DFT results

[r²SCAN] L11 PtPd (R-3m), (11-20) surface, 8.4 Å film (remark: doubtful: it includes the strain energy of another functional's geometry): surface formation energy = 2.0 J/m²